DFT results

HgIn(01-12) [R-3m]/AlSb(110) [F-43m] stack by r2SCAN+rVV10 with HSE06 band edges (remark: this method failed a lab check: a barrier's change between two metals on one substrate) => n-type barrier height 1.06 eV, p-type barrier height 0.497 eV
P6/mmm TaB2(10-12) on F-43m CdTe(110) by r2SCAN+rVV10 (remark: this method failed a lab check: work of separation) => work of separation W_sep 1.80 J/m^2
Bi(0001) on Ga2O3(010) (β-gallia structure) by r2SCAN+rVV10 (remark: this method failed a lab check: a work of adhesion's change between two substrates) => work of separation W_sep 0.560 J/m^2, metal–substrate work of adhesion W_a (not exceeding 2σ_metal) 0.559 J/m^2, wetting angle θ 37.2 degrees
YF3(001)/Au(111) interface by r2SCAN+rVV10 => interfacial distance 2.46 Å
P-3m1 ZrTe2(0001) on Fm-3m LiI(110) by r2SCAN+rVV10 => shortest nearest-neighbour distance across the interface 3.66 Å, interface dipole 0.110 eV
(100)-oriented Y2Zn5Si surface [Cmcm, orthorhombic] by DFT-r2SCAN => WF 4.22 eV
Nb2GaC(0001) [P63/mmc]/YTaO4(001) [P2/c] stack by r2SCAN+rVV10 with HSE06 band edges (remark: this method failed a lab check: a barrier's change between two metals on one substrate) => n-type barrier height 1.04 eV, p-type barrier height 4.59 eV
W2C(010) [Pbcn]/Si2N2O(110) [Cmc21] interface by r2SCAN+rVV10 => shortest nearest-neighbour distance across the interface 2.21 Å, interface dipole -0.210 eV